PBEsol gives Ge: the Ge(001) surface with 1 Cl, 1 Ge, 1 S and 2 H added, structure d47fb9 an energy relative to the starting structure of -2.50 eV.

PBEsol predicts that Si: the Si(001) surface with 1 Br, 1 P and 1 Si added, structure ff70c0 has an energy relative to the starting structure of -0.26 eV.

PBEsol gives Ru: the Ru(0001) surface with 1 C, 1 Ru and 3 H added, structure 5bfcaf an energy relative to the starting structure of -0.71 eV.

PBEsol gives GaN: GaN with 1 C, 1 Ga and 1 O added, and 2 N removed, in charge state +1, structure 9a63ea an energy relative to the starting structure of -0.66 eV.

r²SCAN gives Al2O3: α-Al2O3 with 1 Ga and 1 O added, and 1 Al removed, structure 140101 an energy relative to the starting structure of -0.23 eV.

PBEsol predicts that HfO2: polar orthorhombic HfO2 with 5 H added, in charge state +1, structure 5afeb9 has an energy relative to the starting structure of 0.06 eV.

PBEsol predicts that MgO: MgO with 1 B, 1 C and 1 H added, and 1 O removed, in charge state +2, structure eac35e has an energy relative to the starting structure of -2.12 eV.

PBEsol gives ZrO2: monoclinic ZrO2 with 1 C and 2 Si added, and 2 Zr removed, structure d6abef an energy relative to the starting structure of 0.09 eV.

r²SCAN predicts that WS2: monolayer WS2 with 4 O added and 1 S removed, structure 36c43d has an energy relative to the starting structure of -0.72 eV.

PBEsol gives MoSe2: monolayer MoSe2 with 3 H added and 2 Se removed, structure cd0c8e an energy relative to the starting structure of -0.06 eV.

PBEsol gives SiC: 4H-SiC with 1 C and 2 N added, structure 393318 an energy relative to the starting structure of -1.29 eV.

PBEsol predicts that WSe2: monolayer WSe2 with 3 Si added and 2 Se removed, structure 8e84f4 has an energy relative to the starting structure of -1.51 eV.

PBEsol predicts that SiO2: α-quartz with 1 B and 2 N added, and 1 O and 1 Si removed, structure 080148 has an energy relative to the starting structure of -1.61 eV.

PBEsol gives InP: InP with 2 N added, and 2 In and 1 P removed, structure 369c3c an energy relative to the starting structure of -1.50 eV.

PBEsol predicts that MoS2: monolayer MoS2 with 2 C and 1 O added, and 2 S removed, structure 2b6597 has an energy relative to the starting structure of -1.72 eV.